Simulation summary

GGA-PBEsol gives Ta5Sb4 [No. 87] a density of states within about 0.2 eV of the Fermi level of 0.383 states/eV per atom. GGA-PBEsol predicts that Pb4SeTe3 [No. 2] has a volume of 31.9 Å³/atom. MACE-MPA-0 (machine-learned potential) gives the (110) surface of Fe5Co4 [I4/mmm] (11.9 Å film) a surface energy of 2.37 J/m2. r2SCAN+D3(BJ) gives Bi6SeS5Te3 [No. 8] an electron effective mass of 0.20 m_e. r²SCAN predicts that a slab model of the (001) surface of WCr (about 12 Å thick, with Mo for the outermost W) has a density of states within about 0.2 eV of the Fermi level of 0.830 states/eV per atom. PET-MAD-S 1.6 (machine-learned potential) gives TiTa8 [I4/mmm] a bulk modulus of 132 GPa. GGA-PBEsol gives a neutral V_In center (site 2 of 4) in In4GaAs3Sb2 [No. 8] (30-atom cell, from the pure elements) (remark: doubtful) a formation energy of 2.54 eV. r²SCAN predicts that HfTi7C4N4 [R3m] has a formation energy of -1.51 eV/atom. HSE06 predicts that KPtF6 [R-3m] (remark: doubtful: the cells may be in different spin or electronic states, so their differences needn't come from the stated change) has a density of states within about 0.2 eV of the Fermi level of 0.748 states/eV per atom. r2SCAN-L gives the (101) surface plane of La4AgAl [No. 123] (10.9 Å film) a work function of 2.59 eV. GAM gives a neutral V_O center in MgAs2O6 [No. 162] (27-atom cell, from the pure elements) (remark: doubtful: it includes the strain energy of another functional's geometry) a formation energy of 3.44 eV. PET-MAD-S 1.6 (machine-learned potential) predicts that Mg3Zn5CdSe9 [No. 157] has a formation energy of -1.05 eV/atom.